Q: What does r2SCAN on HSE06 geometries give for a B–Mg defect pair (B_Al–Mg_Al) in AlN (charge 0, spin 1/2, about Cs symmetry, nucleus: Al with 4 N at 1.87 to 1.90 Å, 1.9 Å from the atom with the most spin)?
A: The quadrupole coupling eQVzz/h of ²⁷Al is 4.47 MHz and the net spin on the atom (in its Voronoi cell) is 0.000 electrons.